DFT results

[SevenNet-l3i5+D3(BJ) (machine-learned potential)] rhombohedral Bi2Te2Se [No. 166], isolated sheet, 1-layer slab: formation enthalpy = -0.24 eV/atom